Simulation summary

| crystal | space group | system | functional | remark | result |
|---|---|---|---|---|---|
| rhombohedral perovskite LaAlO₃ | - | vanadium hopping between interstitial positions, path: the lowest for long-range travel along one line, charge +2 | DFT (PBEsol) | rough, as the host's stress is far from linear; a rival form or path lies close; the supercell may bias an open shell's anisotropy; not checked against measurements | rate of change of the diffusion barrier with equibiaxial tensile strain in the (001) plane -157 meV/%; minimum strain derivative of the migration barrier over orientations, uniaxial stress along [100] (tensile strain positive) -292 meV/%; largest (most positive) strain coefficient of the migration energy among orientations, under uniaxial tension along [100] 154 meV/% |
| cubic Y2O3 | Ia-3 | Ru migration by the interstitial mechanism, path: the lowest for long-range travel, charge +1 | hybrid DFT (HSE06) | a change of spin could lower the barrier; the supercell may bias an open shell's anisotropy; not checked against measurements | strain derivative of the migration barrier for biaxial strain in the (001) plane (tensile positive), minimum over orientations -77 meV/%; maximum ∂Em/∂ε_biax over orientations, (001) plane, tensile strain positive 10 meV/%; minimum strain derivative of the migration barrier over orientations, uniaxial stress along [110] (tensile strain positive) -77 meV/%; largest (most positive) strain coefficient of the migration energy among orientations, under uniaxial tension along [110] 78 meV/% |
| tetragonal GeO₂ | - | molybdenum hopping between interstitial positions, path: the lowest for long-range travel along one line, charge +2 | DFT (r2SCAN) | a rival form or path lies close; the supercell may bias an open shell's anisotropy; not checked against measurements | rate of change of the diffusion barrier with equibiaxial tensile strain in the (001) plane -80 meV/%; minimum strain derivative of the migration barrier over orientations, uniaxial stress along [100] (tensile strain positive) -62 meV/%; largest (most positive) strain coefficient of the migration energy among orientations, under uniaxial tension along [100] 19 meV/% |